First-principles data

Task: estimate the hybrid DFT (HSE06) result for the Zn₃S₂Te(101̄0) surface (space group P6₃mc, hexagonal) (3.4-Å-thick slab).
Answer: theoretical smallest direct gap 2.036 eV

Task: estimate the rSCAN result for Sn₂S₃ (space group P2₁/m, monoclinic).
Answer: theoretical smallest direct gap 0.820 eV

Q: What does hybrid DFT (HSE06) give for the RbNbCl₆(112̄0) surface (space group R3̄m, rhombohedral) (4.8-Å-thick slab)?
A: The theoretical smallest direct gap is 3.633 eV.

Task: estimate the HISS result for B5As3Sb2 (space group C2).
Answer: theoretical smallest direct gap 2.805 eV and hole mass (harmonic mean over directions) 0.225 m_e